Simulation summary

Y3Ag2Ga [C2/m]
functional: HISS
average volume per atom: 23.9 Å³ per atom

magnesium silver gallium selenide Mg2AgGaSe4 [#121]
functional: mBEEF
remark: doubtful
direction-averaged hole mass mh (harmonic mean): 0.833 mₑ

barium gallium tin hydride BaGaSnH [#156], (11-20)-oriented surface, film thickness 4.5 Å
functional: HISS+SOC
calculated min. direct gap: 1.141 eV

intermetallic Pd3Cu2 [#123]
functional: HSEsol
calculated band-gap energy: 0.00 eV

calcium pyrovanadate [#12]
functional: r2SCAN
polycrystalline shear modulus in the Voigt-Reuss-Hill approximation: 31.81 GPa
Hill-averaged Young's modulus: 84.17 GPa
Hill-averaged Poisson ratio: 0.323
polycrystalline longitudinal elastic wave velocity vl: 6.348 km/s
polycrystalline shear wave velocity: 3.246 km/s
Debye temperature from elastic constants: 441.9 K

yttrium scandium arsenide Y2ScAs2 [#127], neutral As interstitial, supercell of 30 atoms
functional: r2SCAN
mean density of states in a window of roughly ±0.4 eV centred on EF: 0.567 states/eV per atom

Co3CuS8 [R-3], Te substituting for S (next to 3 Co and 1 S), 1 in 16
functional: r2SCAN
mean density of states in a window of roughly ±0.4 eV centred on EF: 0.547 states/eV per atom

2H-niobium(IV) sulfide [#194], Mn replacing Nb, 1 in every 8 substituted
functional: rVV10
remark: doubtful: the cells may be in different spin or electronic states, so their differences needn't come from the stated change
mean density of states in a window of roughly ±0.4 eV centred on EF: 0.586 states/eV per atom
near-EF spin polarization: -16.78 %
cell spin magnetic moment: 1.223 μB